Calculated properties

K2OsF6 [P-3m1] by r2SCAN+rVV10 => net magnetization 0.00 μB per atom
trigonal RbNa5Se3 [P-3m1] by r²SCAN => volume 28.7 A^3/atom
Na5LiO3 [Cmme] by PBE => net magnetization 0.00 μB per atom
monoclinic CsLuCl4 [P2/c] by r2SCAN+rVV10 => ΔHf -2.54 eV/atom
tetragonal BaHg2Bi2 [P4/nmm] by r²SCAN => volume 33.5 A^3/atom
cubic perovskite rubidium lead fluoride [Pm-3m] by r²SCAN => ρ 5.26 g/cc, E_hull (compound itself excluded from the hull) 61 meV/atom, cohesion energy 3.88 eV/atom
K4MnO3I2 [C2/m] by r²SCAN => ΔHf -1.83 eV/atom
tetragonal MnVO4 [I41md] by r²SCAN => ρ 4.94 g/cc, E_hull (compound itself excluded from the hull) 13 meV/atom, cohesion energy 5.54 eV/atom, DOS at EF 0.02 per eV per atom
monoclinic Ni4O5 [C2/m] by r2SCAN+U (remark: the magnetic order is undecided) => maximum magnetic moment on an individual atom 1.88 Bohr magnetons, magnetisation μ0M 0.00 T, Fermi-level spin polarization magnitude 100 %, min(E_non-FM) − EFM -89.8 meV per magnetic atom
NaUO3(OH) [R3m] by r2SCAN+rVV10 => ρ 6.88 g/cc, E_hull (compound itself excluded from the hull) 82 meV/atom, cohesion energy 5.51 eV/atom
tetragonal SmAu4Hg2 [I4/mmm] by r²SCAN => volume 20.7 A^3/atom
monoclinic Pb3O4 (red lead) [C2/m] by r2SCAN+rVV10 => ΔHf -1.17 eV/atom; vs experiment: Pb3O4 (P42/mbc): formation enthalpy -718.4 kJ/mol (298.15 K)
trigonal Zr2SiN3Cl3 [P31m] by r2SCAN+rVV10 => ΔHf -1.59 eV/atom
monoclinic KAlSeS [Cc] by PBE => calculated direct gap Eg^dir 3.09 eV
half-Heusler LiCdP by r²SCAN => volume 18.9 A^3/atom
hexagonal Ni3Se2S [P63/mmc] by r2SCAN linear response, mean field => mean-field Néel temperature T_N from linear-response theory 743 K
monoclinic SrFe2O4 [Cm] by r2SCAN, an upper bound => polar well depth 1.4 meV/atom, polarisation reversal barrier 1.4 meV/atom
hexagonal Ca7As3 [P63mc] by r²SCAN => ρ 2.82 g/cc, cohesion energy 3.34 eV/atom
monoclinic NaNiMnO4 [P21/m] by r²SCAN => ρ 4.27 g/cc, E_hull (compound itself excluded from the hull) -12 meV/atom, cohesion energy 4.63 eV/atom
rhombohedral Y2GeTe4 [R-3m] by r2SCAN+rVV10 => ΔHf -1.13 eV/atom
monoclinic CoTcCl5 [C2/m] by r2SCAN+U+rVV10 => volume 22.3 A^3/atom
orthorhombic Sr3Ga2P4 [Pnnm] by DD-RSH-CAM with spin-orbit coupling => calculated energy by which the lowest direct gap exceeds the band gap with the DD-RSH-CAM functional 0.00 eV
rhombohedral Ba2Mg14Zn3 [R-3m] by r²SCAN => calculated energy band gap 0.00 eV
claudetite II (arsenic trioxide) by r2SCAN+D4 => ρ 3.92 g/cc; vs experiment: density 4020 kg/m³ (monoclinic (claudetite II))
monoclinic Cr2O3F [Pc] by r2SCAN+U => ΔHf -2.35 eV/atom
rhombohedral AlCrF6 [R-3] by r2SCAN+U => ρ 3.58 g/cc, E_hull (compound itself excluded from the hull) 6 meV/atom
NaRhCd3 [P-3m1] by r2SCAN+rVV10 => net magnetization 0.00 μB per atom
CsZn2InF6 [Fm-3m] by r²SCAN => volume 14.5 A^3/atom
CaY5CoI10 [P1] by r2SCAN+U+rVV10 => net magnetization 0.00 μB per atom
monoclinic FeOsTe4 [P2/m] by r²SCAN => ΔHf -0.10 eV/atom
A15 Zr3Au by r²SCAN => K0 124 GPa
K3LiPbO4 [P-1] by the learned potential PET-MAD, at its own relaxed structure and not DFT's => equilibrium volume predicted by a machine-learned interatomic potential 18.97 A^3/atom, MLFF formation energy at the MLFF-optimized geometry -1.479 eV/atom, energy above the hull after geometry optimization with a machine-learning force field alone 38 meV/atom